Computed values

Formula  Symmetry  Functional  Formation enthalpy [eV/atom]
GaAl2NAs2  Imm2, orthorhombic  DFT (PBEsol)  -0.46